Simulation summary

amorphous InGaZnO_x (In/Ga/Zn molar ratio 10/1/1), O atom (bonded to 3 In and 1 Zn; 3.73 Å from the defect) at interstitial H (charge -1; as a hydroxyl; nearest metals Zn at 2.5 Å, In at 2.6 Å, In at 2.6 Å, In at 3.0 Å and In at 3.3 Å) by LAK on r2SCAN geometries (remark: such values missed their lab check; a learned potential made the glass; it may ionize in a larger cell; metals trap two of the electrons, and in HSE06 such forms are almost never as stable as charge +1) → ¹⁷O QCC (C_Q) -0.81 MHz